CSi$_{2}$Ge$_{3}$ (Imm2, orthorhombic) / PET-OMAD-S (machine-learned potential) (remark: without LO-TO splitting) / ω$_{max}$(Γ): 627 1/cm
ordered Ba$_{0.25}$Ca$_{0.75}$Se (Pm-3m, cubic) / GGA-PBEsol / static k value: 17.0
CaB$_{2}$HfO$_{6}$ (R-3c, rhombohedral) / GGA-PBEsol / E$_{form}$: -3.00 eV atom⁻¹
ordered Zn$_{0.75}$Mg$_{0.25}$ (P6$_{3}$/mmc, hexagonal) / rMS-RPBEl / theoretical band gap: 0.00 eV
SrIrCoB2 (I-4m2) / AM05+SOC / average DOS within approximately ±0.2 eV of the Fermi level: 0.222 states/eV per atom
RhMoZrHf (P4mm, tetragonal) / optB86b-vdW / average DOS within approximately ±0.2 eV of the Fermi level: 0.841 states/eV per atom / Fermi velocity averaged over the Fermi surface: 3.326 10⁵ m/s
ZrHf$_{3}$CN$_{3}$ (Pm-3m, cubic) / r²SCAN / E$_{form}$: -1.76 eV atom⁻¹
MgCaS$_{2}$ (Cmcm, orthorhombic) / GGA-PBEsol / theoretical band gap: 2.79 eV